DFT results

CHCHO adsorbed on Ir(100)
functional: rev-vdW-DF2
shortest bond from adsorbate C to surface Ir: 2.03 Å
shortest bond from adsorbate O to surface Ir: 2.11 Å
C-H bond length within the adsorbate: 1.10 Å
C-C bond length within the adsorbate: 1.42 Å
C-O bond length within the adsorbate: 1.36 Å